SrMg2I6 (C2/m, no. 12); r2SCAN+rVV10 shifted to the HSE06 gap; refractive index in the long-wavelength limit: 1.99; ε_∞: 3.95; index of refraction at 589 nm: 2.05; static electronic birefringence: 0.034; birefringence at a wavelength of 589 nm: 0.039; Abbe number: 23
RbAs2S4 (P-1, no. 2); DFT (r2SCAN); r2SCAN band gap without spin-orbit coupling: 1.89 eV